Calculations on Mo4MgAl19 (P1) (middle pair) with r²SCAN yield a d_min(Mg–Mg) of 3.912 Å.
With r²SCAN, we obtain for Zr2MgTi5Ru4 (Imma) (far pair) a d_min(Mg–Mg) of 5.231 Å.